Computed values

bare Rh(111), surface Rh atom (bonded to 9 Rh, and to Ru of the adsorbate; level with the adsorbate-free surface's top heavy atom) beside intact adsorbed RuO4, coverage 1.01 per nm² | RPBE ΔSCF on r2SCAN+rVV10 geometries (remark: its lab check passed, but had no case like this; partly dissociated, with a bond stretched by over 18%; at best metastable, as a reacted form is lower) | Rh 3d5/2 core-level binding energy relative to E_F (calibrated against one experimental peak): 307.07 eV | binding energy offset of the rhodium 3d5/2 photoemission peak from the substrate's own peak: -0.15 eV